Computed values

Y3CuAl3Ge2 [P-62m, hexagonal]; DFT-PBEsol; bulk modulus 90 GPa